Compound  System  Functional  Computed widest DOS gap near the Fermi level E_F [eV]  Computed HOMO-LUMO energy gap ΔE_HL [eV]
SnSSe  2D sheet, under +2.4% of biaxial strain in its plane  HSE  1.840  1.840